Task: estimate the r2SCAN result for Ca7GeN6 (Pbcn).
Answer: static k value 18.8

Task: estimate the HSE06 result for Rb2AtI6Br (P1).
Answer: computed minimum direct band gap 2.36 eV

Q: What does r2SCAN, from the optical spectrum give for CaYPt2 (Fm-3m)?
A: The Drude plasma energy ħω_p is 6.52 eV.

Q: What does PBEsol give for MgRh2Ga (Fm-3m)?
A: The electrical resistivity of a square nanowire 8 nm wide at 300 K is 17.9 micro-ohm cm.